Calculations on YAlO3 (P3m1, no. 156) with DFT-LDA yield a formation enthalpy of -3.42 eV atom⁻¹. As measured, YAlO3 (perovskite, Pnma) has a formation enthalpy of -1813.4 kJ/mol (298 K).
Calculations on C substituting for P in Ga2NP (P3m1) (1 in 9) with DFT (PBEsol) yield an a of 3.457 Å, a lattice parameter c of 5.795 Å, a mean distance between the dopant and its 4 nearest neighbours of 1.968 Å and a relative change in mean atomic volume of -3.366 %.